{"compound": "O3-type NaTiS2", "method": "DFT-PBE", "mass density [g/cm³]": 3.05, "energy above the convex hull of competing phases [meV per atom]": -29, "cohesive energy (E_coh) [eV per atom]": 4.49, "DOS at the Fermi level [per eV per atom]": 0.50}
{"compound": "KTlC4", "space_group": "P-3m1", "method": "DFT-r2SCAN", "ΔH_f [eV per atom]": -0.09}
{"compound": "HfAuSi", "space_group": "Pnma", "method": "DFT-PBEsol", "ΔH_f [eV per atom]": -0.64}
{"compound": "AgBaLuSe3", "space_group": "Cmcm", "method": "r2SCAN+rVV10", "computed band-gap energy [eV]": 1.58}